- ordered Mo<sub>0.75</sub>W<sub>0.25</sub>Te<sub>2</sub> (Pm): HSE06+D3(BJ) (remark: doubtful: the cell's symmetry or starting geometry may have kept it from a lower structure) mixing energy relative to MoTe<sub>2</sub> and WTe<sub>2</sub> in the P21/m structure -0.141 meV per atom